Computed values

Formula, Case, Functional, Remark, Core-level Hf 4f7/2 binding-energy shift (relative to the substrate's own line) [eV]
amorphous HfO2 with 6.7 F per nm², "surface Hf atom (bonded to 5 O and F, and to C of the adsorbate; 3.4 Å below the adsorbate-free surface's top heavy atom) beside intact adsorbed Ru(EtCp)2, coverage 0.84 per nm²", PBEsol ΔSCF on r2SCAN+rVV10 geometries, "its lab check passed, but had no case like this; one small patch, and a learned potential made the glass; the surface is metastable, as it has a lower form; less sure, as electrons probably drifted into a level that the hole pulls down; less sure for a transition metal in a compound", 0.53